[r2SCAN+U] MnF₄ (Cmce, No. 64): density = 3.72 g/cm³, energy above competing phases = 57 meV/atom
[r2SCAN+rVV10] Y₂CaTe₄ (P2/m, No. 10): density = 5.06 g/cm³, energy above competing phases = 13 meV/atom, cohesive energy = 4.73 eV/atom
[r²SCAN] LaAu3C3 (P-3m1): density = 10.36 g/cm³, energy above competing phases = 72 meV/atom, cohesive energy = 5.66 eV/atom, states at Fermi level = 0.28 per eV per atom
[r2SCAN+U] WTi₃O₈ (Pm, No. 6): density = 5.83 g/cm³, energy above competing phases = 27 meV/atom
[r2SCAN+U] Sc₃FeCu₂O₇ (R3m, No. 160): density = 4.48 g/cm³, energy above competing phases = 24 meV/atom
[r2SCAN+rVV10] SnCuP (Pnma, No. 62): density = 6.01 g/cm³, energy above competing phases = 82 meV/atom, cohesive energy = 3.73 eV/atom, states at Fermi level = 0.06 per eV per atom
[r2SCAN+rVV10] Rb₃SbTe₄ (Pnma, No. 62): density = 4.27 g/cm³, energy above competing phases = 26 meV/atom, cohesive energy = 2.72 eV/atom
[r²SCAN] Y2ZnRuO6 (P21/m): density = 5.98 g/cm³, energy above competing phases = 52 meV/atom, cohesive energy = 5.91 eV/atom
[r2SCAN+rVV10] Ni₃Ti₂As₄ (P6₃mc, No. 186): density = 6.94 g/cm³, energy above competing phases = 126 meV/atom, cohesive energy = 4.64 eV/atom, states at Fermi level = 0.47 per eV per atom
[r2SCAN+rVV10] CSb₃ (P321, No. 150): density = 6.18 g/cm³, energy above competing phases = 7 meV/atom, cohesive energy = 4.02 eV/atom, states at Fermi level = 0.06 per eV per atom
[r²SCAN] Al₂GaBN₄ (Pc, No. 7): density = 3.91 g/cm³, energy above competing phases = 79 meV/atom, cohesive energy = 5.67 eV/atom, states at Fermi level = 0.03 per eV per atom
[r²SCAN] MoIn₂O₃ (P1, No. 1): density = 6.79 g/cm³, energy above competing phases = 36 meV/atom, cohesive energy = 4.70 eV/atom, states at Fermi level = 0.16 per eV per atom